DFT results

orthorhombic bismuth triselenide, +0.75% uniaxial deformation along [010]
functional: r²SCAN
d_max from Se to its first coordination shell: 3.217 Å
strain averaged over the two transverse directions: -0.215 %

V9Se8 in No. 1
functional: r²SCAN
d_max from Se to its first coordination shell: 2.703 Å

C14N2H6SeS in P1, at 4.5 GPa
functional: r²SCAN+D3(BJ)
d_max from Se to its first coordination shell: 1.889 Å
volumetric change: -17.72 %

ordered Hg0.2Zn0.8Se0.2Te0.8 in No. 8, pressure: 4.5 GPa
functional: HSE
d_max from Se to its first coordination shell: 2.471 Å
volumetric change: -7.541 %

ZnInGaSe3Te in No. 1, -1.2% uniaxial deformation along [100]
functional: HSE
d_max from Se to its first coordination shell: 2.613 Å
strain averaged over the two transverse directions: 0.396 %

Sb4SSe5 in C2/m, -2.4% biaxial strain in the (001) plane
functional: r²SCAN
d_max from Se to its first coordination shell: 3.366 Å
out-of-plane strain ε_⊥ for the (001) orientation: 1.925 %

ordered Sn0.5Ge0.5Se0.25S0.25Te0.5 in No. 6, pressure: 2 GPa
functional: HSE
d_max from Se to its first coordination shell: 2.971 Å
volumetric change: -5.113 %

CaBiSe2Br in No. 12, (001)-plane biaxial strain: +1.5%
functional: r²SCAN
d_max from Se to its first coordination shell: 3.202 Å
out-of-plane strain ε_⊥ for the (001) orientation: -0.826 %

Pb6CdSnSe8 in No. 10, -1% uniaxial deformation along [100]
functional: HSE
d_max from Se to its first coordination shell: 3.165 Å
strain averaged over the two transverse directions: 0.321 %

Ge3Se4 in No. 12, (010)-plane biaxial strain: -1.6%
functional: r²SCAN
d_max from Se to its first coordination shell: 2.839 Å
out-of-plane strain ε_⊥ for the (010) orientation: 1.257 %

ordered Mg0.5Zn0.5S0.5Se0.5 in No. 10, pressure: 9 GPa
functional: r²SCAN
d_max from Se to its first coordination shell: 2.605 Å
volumetric change: -8.886 %

SeO2Cl2 in No. 43, pressure: 8 GPa
functional: r²SCAN+D3(BJ)
d_max from Se to its first coordination shell: 1.603 Å
volumetric change: -25.13 %

ordered Ba0.2Ca0.8Te0.6Se0.4 in No. 8, (010)-plane biaxial strain: +1.2%
functional: HSE
d_max from Se to its first coordination shell: 3.269 Å
out-of-plane strain ε_⊥ for the (010) orientation: -0.777 %

MoSn2S4Se2 in C2/m, +2% biaxial strain in the (001) plane
functional: r²SCAN+rVV10
d_max from Se to its first coordination shell: 2.697 Å
out-of-plane strain ε_⊥ for the (001) orientation: -2.389 %

Sc4Sb3Se in No. 65, (001)-plane biaxial strain: +0.5%
functional: r²SCAN
d_max from Se to its first coordination shell: 2.870 Å
out-of-plane strain ε_⊥ for the (001) orientation: -0.339 %

Cd6SnS3Se4 in Cm, +2% biaxial strain in the (001) plane
functional: r²SCAN
d_max from Se to its first coordination shell: 3.017 Å
out-of-plane strain ε_⊥ for the (001) orientation: -1.666 %

Hg3TeSe2 in No. 36, -3% uniaxial deformation along [001]
functional: r²SCAN
d_max from Se to its first coordination shell: 2.686 Å
strain averaged over the two transverse directions: 0.946 %

BeCu2PbSe4 in Ama2
functional: r²SCAN
d_max from Se to its first coordination shell: 2.457 Å

C4H8N2O2Se in No. 2, -1.5% uniaxial deformation along [010]
functional: HSE06+D3
d_max from Se to its first coordination shell: 1.931 Å
strain averaged over the two transverse directions: 0.534 %

TiMo3SSe7 in No. 8, pressure: 2 GPa
functional: r²SCAN+D3(BJ)
d_max from Se to its first coordination shell: 2.602 Å
volumetric change: -3.901 %

BaSrAg2Au2Sn2Se8 in P2, -2% biaxial strain in the (001) plane
functional: HSE
d_max from Se to its first coordination shell: 2.560 Å
out-of-plane strain ε_⊥ for the (001) orientation: 3.277 %

HfTaSeTe3 in No. 6, (001)-plane biaxial strain: -1%
functional: r²SCAN+rVV10
d_max from Se to its first coordination shell: 2.635 Å
out-of-plane strain ε_⊥ for the (001) orientation: 0.597 %

Nb2SeS in Cm, +1% biaxial strain in the (001) plane
functional: r²SCAN
d_max from Se to its first coordination shell: 2.711 Å
out-of-plane strain ε_⊥ for the (001) orientation: -0.743 %

Sc4AsSe3 in No. 65, -1.5% uniaxial deformation along [010]
functional: r²SCAN
d_max from Se to its first coordination shell: 2.818 Å
strain averaged over the two transverse directions: 0.210 %